DFT results

La2RhNi3Si4 [P-4m2, tetragonal], O_i^{0}, pure-element reservoirs, 30-atom supercell / r2SCAN / energy of formation -3.17 eV
orthorhombic CaTiO3 (001) surface [Pnma, orthorhombic], film 8.0 angstroms in thickness / r2SCAN / valence band maximum below the vacuum level 6.36 eV
cubic Laves phase TiCo2, Sn_Co, on 1 of 16 sublattice sites / AM05 / average DOS within approximately ±0.4 eV of the Fermi level 1.434 states/eV per atom
Ta3S4 (0001) surface [P63/m, hexagonal], film 8.3 angstroms in thickness / r2SCAN / workfunction 4.16 eV
PdAg2 [Pnma, orthorhombic], V_Ag^{0} (site 2 of 2), 36-atom supercell / r2SCAN+D3(BJ) / average DOS within approximately ±0.4 eV of the Fermi level 0.338 states/eV per atom
Mg2Hg4SeS5 [P1] / PET-MAD-S 1.6 (machine-learned potential) / G_H 14.63 GPa / E_Hill 40.22 GPa / highest Γ-point phonon frequency of the simulation cell 345.8 cm⁻¹ / formation energy referenced to the Cm phases of MgHg2S3 and MgHg2Se3 5.437 meV/atom / Voigt-Reuss-Hill Poisson ratio ν_VRH 0.375 / polycrystalline longitudinal sound velocity 3.516 km/s
DyTiGe, (001) film, thickness of about 8 Å, with substitution of the outermost Dy by Lu / HSEsol / calculated VBM–CBM gap 0.00 eV
Ti5Mo [P-1, triclinic] / PBEsol / average DOS within approximately ±0.4 eV of the Fermi level 1.296 states/eV per atom
K4Pd2TeSe3 [Cm] / SCAN+rVV10 (remark: doubtful) / m_h* (harmonic average over directions) 1.486 m_e
SrPdMnGe2 [I-4m2, tetragonal] / rev-vdW-DF2 / net magnetization 0.61 μ_B/atom
InGa7P5As3 [Pm], Si substituting for Ga (site 2 of 7), 1 in 28 / PET-MAD-S 1.6 (machine-learned potential) / substitution energy 0.74 eV
Mg2LaAs2 [P-3m1, trigonal] / PBEsol / bulk elastic modulus 66 GPa
Ti2NbSn [Fm-3m, cubic], V_Nb^{0}, 32-atom supercell / r2SCAN-L / average DOS within approximately ±0.4 eV of the Fermi level 0.796 states/eV per atom
Y5InSe4 (110) surface [I4/m, tetragonal], film 12.9 angstroms in thickness / r2SCAN / average nearest-neighbor distance 2.822 Å / film thickness (nucleus to nucleus) 12.09 Å / minimum nearest-neighbour distance 2.708 Å
TaPt3S4Se4 [P3m1, trigonal], Te_S (site 4 of 4), on 1 of 12 sublattice sites / HSE06+D3(BJ) / substitution energy 1.06 eV
LaIrSbO6 [P312, trigonal] / r2SCAN / atomic volume 14.0 Å³ per atom